[r2SCAN+D3(BJ)] Cs2F5OSb in I4mm: formation enthalpy = -2.7 eV per atom
[PET-OMat-S (machine-learned potential)] Al6CoGe2 in P-62m: formation enthalpy = -0.1 eV per atom
[LDA] Ag2CuTaTe4 in P-42m: formation enthalpy = -0.2 eV per atom
[OFR2] In2SeTe in R-3m: formation enthalpy = -0.4 eV per atom
[PET-OMat-S (machine-learned potential)] PtSe2TaTe2 in Pm (remark: doubtful: it includes the strain energy of another functional's geometry): formation enthalpy = -0.4 eV per atom
[r2SCAN+D3(BJ)-ATM] wolframite-type ScNbO4 in P2/c: formation enthalpy = -3.4 eV per atom
[r2SCAN] C2Cr3MoNb in Cm: formation enthalpy = -0.1 eV per atom
[HSE06] GeScSe in P4/nmm (remark: doubtful: it includes the strain energy of another functional's geometry): formation enthalpy = -1.2 eV per atom